Calculated properties

[r²SCAN+rVV10] CdI2-type MgI2 (P-3m1): lattice thermal conductivity along a at 300 K by the Boltzmann equation in r2SCAN = 3.76 W/(m K), lattice thermal conductivity along b at 300 K by the Boltzmann equation in r2SCAN = 3.76 W/(m K), lattice thermal conductivity along c at 300 K by the Boltzmann equation in r2SCAN = 0.71 W/(m K), free path beyond which half of the heat is carried at 300 K by the Boltzmann equation in r2SCAN = 17.0 nm, mean lattice thermal conductivity with one isotope of each element at 300 K by the Boltzmann equation in r2SCAN = 2.75 W/(m K), share of the heat-carrying phonons' scattering that is by four-phonon collisions at 300 K by the Boltzmann equation in r2SCAN = 11.0 %